DFT results

| compound | space group | functional | distance to the next valence band [eV] |
|---|---|---|---|
| SnCaK2Br6 | R3, no. 146 | r2SCAN+rVV10 | 1.11 |